Calculations on gaseous IrCp(CO)(NCMe) (name: (acetonitrile)(carbonyl)(cyclopentadienyl)iridium) with PBE0-D3(BJ)//ωB97X-D3(BJ) (remark: not checked against measurements; the ion may have a lower form) yield an adiabatic EA of 0.55 eV.

With harmonic transition-state theory on optB88-vdW//rev-vdW-DF2, we obtain for the reaction Ti(CH3)2Cp2* → Ti(CH3)2(Cp)* + (Cp)* on Si-terminated C54-TiSi2(111) precovered with 13.2 H per nm² (1.82 nm² surface supercell) (remark: the same calculation in rev-vdW-DF2 missed its lab check on clean surfaces' barriers; the layer has a lower arrangement that the search missed; the surface itself rearranges; counts from the reactant's rearranged layer; the top may be too high, as its layer is in a higher form than the reactant's; the search may have missed a lower arrangement of the layer; may include a further rebuilding of the surface; a lower path may have been missed; may be too fast, as any rise to the separated fragments isn't counted) a base-10 logarithm of the reaction probability per incident gas molecule at 300 °C, if not blocked by the layer of -14.1.

With r2SCAN, we obtain for N on Si's site at the C core of the basal 90° Shockley partial in SiC (P63mc) (4H polytype, Burgers vector 1/3⟨1-100⟩, line along ⟨11-20⟩, glide plane (0001), core structure: glide set, with the double-period reconstruction, one defect per 12.3 Å of line) (remark: not checked against measurements) a charge transition level ε(+1/0) at the dislocation core, relative to the bulk VBM of 1.10 eV, a charge transition level ε(0/-1) at the dislocation core, relative to the bulk VBM of 1.77 eV, an ε(+1/0) − E_VBM in the bulk of 1.33 eV and an ε(0/-1) − E_VBM in the bulk of 1.83 eV.

Calculations on a Ga atom (bonded to 4 O and 1 H; to 4 O without the defect; 1.57 Å from the defect) at an O vacancy holding one H (charge +1; as H on metal; the missing O was bonded to 3 Ga; nearest metals Ga at 1.6 Å, Ga at 1.9 Å, Ga at 2.3 Å, Ga at 3.2 Å and Ga at 3.6 Å) in amorphous Ga-Zn mixed oxide with a molar Ga-to-Zn ratio of 5:1 with r2SCAN (remark: not checked against measurements; a learned potential made the glass; includes a lasting rearrangement of the glass; without the cell's charged background, about 0.2 eV higher per unit of positive charge; with the core hole its sign may differ) yield an initial-state ΔBE(Ga 1s) vs. the Ga mean in the defect-free film of 0.65 eV and a Ga 1s BE shift (initial state only, same atom, defective minus pristine) of 0.53 eV.